Calculated properties

formula & space group & system & method & cell length a [angstrom] & c lattice constant [angstrom] & density [g/cm^3] & mean nearest-neighbour (NN) spacing [angstrom] & shortest Nb–neighbor distance in the first coordination shell [angstrom] & maximum distance from Nb to its first-shell neighbors [angstrom] \\
\hline
Zr2TaNbN4 & P-6m2 & +0.75% biaxial strain in the (11-20) plane & PBE & 3.081 & 11.24 & 9.261 & 2.238 & 2.220 & 2.232 \\